- a-Si$_{0.81}$Sc$_{0.11}$Y$_{0.08}$O$_{1.905}$: HSE (remark: a learned potential made the glass) theoretical E$_g$ (with band tails) 6.005 eV
- a-Si$_{0.79}$Sc$_{0.11}$Ti$_{0.1}$O$_{1.945}$: HSE (remark: a learned potential made the glass) theoretical E$_g$ (with band tails) 4.968 eV
- a-SiTiO$_x$N$_y$ (Si:Ti = 94:6, O:N = 67:33): HSE (remark: a learned potential made the glass) theoretical E$_g$ (with band tails) 3.443 eV
- a-SiYO$_x$N$_y$ (Si:Y = 75:25, O:N = 85:15): HSE (remark: a learned potential made the glass) theoretical E$_g$ (with band tails) 4.884 eV
- a-Si₀.₄₂Y₀.₄La₀.₁₈O₁.₂N₀.₃₄: HSE (remark: a learned potential made the glass) theoretical E$_g$ (with band tails) 4.357 eV
- a-SiMgO$_x$N$_y$ (Si:Mg = 80:20, O:N = 63:37): HSE (remark: a learned potential made the glass) theoretical E$_g$ (with band tails) 4.365 eV
- amorphous Si91Al9 oxide: HSE (remark: a learned potential made the glass) theoretical E$_g$ (with band tails) 6.321 eV
- a-Si$_{0.64}$Al$_{0.28}$Sr$_{0.08}$O$_{1.78}$: HSE (remark: a learned potential made the glass) theoretical E$_g$ (with band tails) 5.648 eV